Computed values

Within r2SCAN+rVV10, adsorbed HCHO on amorphous SiO₂ at an OH coverage of 4.1 groups per nm² (coverage 0.69 per nm², intact) (remark: one small patch, and a learned potential made the glass; the surface is metastable, as it has a lower form; at best metastable, as a reacted form is lower in r2SCAN+rVV10) is found to have a distortion energy of the surface on adsorption of 0.16 eV, an adsorbate distortion energy of 0.01 eV, a ΔE_int of the deformed adsorbate and slab of -0.89 eV, a change in nonlocal dispersion energy on adsorption of -0.15 eV, an adsorption-induced change in zero-point energy of 0.07 eV and a top harmonic vibrational wavenumber of the adsorbate of 3034 cm⁻¹.
Within r2SCAN+rVV10, tBuNH2 adsorbed on bare Si(100), with buckled dimers (p(2×2)) (coverage 0.85 per nm², intact) is found to have a distortion energy of the surface on adsorption of 0.32 eV, an adsorbate distortion energy of 0.11 eV, a ΔE_int of the deformed adsorbate and slab of -2.34 eV and a change in nonlocal dispersion energy on adsorption of -0.32 eV.
atomic O adsorbed on fluorinated rutile TiO2(110), with 5.2 terminal F and 5.2 bridging F per nm² (coverage 0.87 per nm²) was studied in r2SCAN+rVV10 (remark: the surface is metastable, as it has a lower form), where its distortion energy of the surface on adsorption equals 1.45 eV, its ΔE_int of the deformed adsorbate and slab equals -2.80 eV, its change in nonlocal dispersion energy on adsorption equals -0.15 eV, its adsorption-induced change in zero-point energy equals 0.10 eV and its top harmonic vibrational wavenumber of the adsorbate equals 959 cm⁻¹.
PH3 adsorbed on TiN(111), with a full layer of O in the places of the next N (coverage 1.08 per nm², intact) was studied in r2SCAN+rVV10 (remark: an idealized termination), where its distortion energy of the surface on adsorption equals 0.00 eV, its adsorbate distortion energy equals 0.00 eV, its ΔE_int of the deformed adsorbate and slab equals -0.19 eV, its change in nonlocal dispersion energy on adsorption equals -0.14 eV, its adsorption-induced change in zero-point energy equals 0.03 eV and its top harmonic vibrational wavenumber of the adsorbate equals 2402 cm⁻¹.
Within r2SCAN+rVV10, As(OEt)3 adsorbed on hydroxylated α-Al2O3(0001), with 15.3 bridging OH per nm² (coverage 0.73 per nm², intact) is found to have a distortion energy of the surface on adsorption of 0.10 eV, an adsorbate distortion energy of 0.11 eV, a ΔE_int of the deformed adsorbate and slab of -1.31 eV and a change in nonlocal dispersion energy on adsorption of -0.61 eV.
Within r2SCAN+rVV10, InMe3 adsorbed on hydroxylated monoclinic HfO2(-111), with 2.3 terminal OH and 2.3 bridging OH per nm² (coverage 0.76 per nm², intact) is found to have a distortion energy of the surface on adsorption of 1.01 eV, an adsorbate distortion energy of 1.46 eV, a ΔE_int of the deformed adsorbate and slab of -3.94 eV and a change in nonlocal dispersion energy on adsorption of -0.54 eV.
TiI₄(ads) on Si₀.₅Ge₀.₅(100)-(2×1)-H, with two H per dimer, one on each atom (coverage 0.82 per nm², intact) was studied in r2SCAN+rVV10 (remark: one random arrangement of the alloy), where its distortion energy of the surface on adsorption equals 0.01 eV, its adsorbate distortion energy equals 0.00 eV, its ΔE_int of the deformed adsorbate and slab equals -0.50 eV, its change in nonlocal dispersion energy on adsorption equals -0.39 eV, its adsorption-induced change in zero-point energy equals 0.01 eV and its top harmonic vibrational wavenumber of the adsorbate equals 329 cm⁻¹.
Ti(OiPr)4 adsorbed on Ru(0001), with a quarter layer of O in hcp hollows (2×2) (coverage 0.57 per nm², intact) was studied in r2SCAN+rVV10, where its distortion energy of the surface on adsorption equals 0.61 eV, its adsorbate distortion energy equals 2.65 eV, its ΔE_int of the deformed adsorbate and slab equals -5.95 eV and its change in nonlocal dispersion energy on adsorption equals -1.54 eV.
PH₃ over fluorinated c-In₂O₃(111) (bixbyite, 3.4 F_br per nm²) (coverage 0.56 per nm², intact) was studied in r2SCAN+rVV10, where its distortion energy of the surface on adsorption equals 0.12 eV, its adsorbate distortion energy equals 0.08 eV, its ΔE_int of the deformed adsorbate and slab equals -1.05 eV, its change in nonlocal dispersion energy on adsorption equals -0.19 eV, its adsorption-induced change in zero-point energy equals 0.08 eV and its top harmonic vibrational wavenumber of the adsorbate equals 2492 cm⁻¹.
Within r2SCAN+rVV10, Hf(NMe2)4 adsorbed on bare β-Si3N4(0001) (coverage 0.67 per nm², intact) (remark: partly dissociated, with a bond stretched by over 18%; the surface is metastable, as it has a lower form) is found to have a distortion energy of the surface on adsorption of 2.98 eV, an adsorbate distortion energy of 5.48 eV, a ΔE_int of the deformed adsorbate and slab of -17.08 eV and a change in nonlocal dispersion energy on adsorption of -1.18 eV.
H₂S on a GaN(0001) slab with OH on three out of four top Ga atoms and H₂O on the others (coverage 0.95 per nm², intact) was studied in r2SCAN+rVV10 (remark: the slab has an unscreened polarization field; the surface is metastable, as it has a lower form), where its distortion energy of the surface on adsorption equals 0.11 eV, its adsorbate distortion energy equals 0.01 eV, its ΔE_int of the deformed adsorbate and slab equals -0.50 eV, its change in nonlocal dispersion energy on adsorption equals -0.14 eV, its adsorption-induced change in zero-point energy equals 0.07 eV and its top harmonic vibrational wavenumber of the adsorbate equals 2589 cm⁻¹.
Within r2SCAN+rVV10, Hf(NMe2)4 adsorbed on bare NiSi(010), in the setting Pnma, whose b is the shortest axis (coverage 0.44 per nm², intact) (remark: partly dissociated, with a bond stretched by over 18%; the thin slab distorts; the surface is metastable, as it has a lower form) is found to have a distortion energy of the surface on adsorption of 0.25 eV, an adsorbate distortion energy of 3.46 eV, a ΔE_int of the deformed adsorbate and slab of -7.44 eV and a change in nonlocal dispersion energy on adsorption of -1.16 eV.
ZrCl₄ on the hydroxylated (0001) surface of hexagonal La₂O₃ carrying 10.0 OH groups per nm² (coverage 0.83 per nm², intact) was studied in r2SCAN+rVV10 (remark: one of several forms of this termination; the surface is metastable, as it has a lower form; a bond of the surface opens), where its distortion energy of the surface on adsorption equals 2.74 eV, its adsorbate distortion energy equals 2.12 eV, its ΔE_int of the deformed adsorbate and slab equals -8.74 eV, its change in nonlocal dispersion energy on adsorption equals -0.58 eV, its adsorption-induced change in zero-point energy equals 0.02 eV and its top harmonic vibrational wavenumber of the adsorbate equals 336 cm⁻¹.
Within r2SCAN+rVV10, the acetic acid/Cu(100) adsorption system with a clean substrate surface (coverage 0.99 per nm², intact) is found to have a distortion energy of the surface on adsorption of 0.04 eV, an adsorbate distortion energy of 0.07 eV, a ΔE_int of the deformed adsorbate and slab of -0.89 eV and a change in nonlocal dispersion energy on adsorption of -0.24 eV.
OH on p(2×2)-O/Ir(111), 0.25 ML O in fcc hollows (coverage 0.98 per nm², intact) was studied in r2SCAN+rVV10, where its distortion energy of the surface on adsorption equals 0.07 eV, its adsorbate distortion energy equals 0.00 eV, its ΔE_int of the deformed adsorbate and slab equals -2.88 eV, its change in nonlocal dispersion energy on adsorption equals -0.15 eV, its adsorption-induced change in zero-point energy equals 0.12 eV and its top harmonic vibrational wavenumber of the adsorbate equals 3725 cm⁻¹.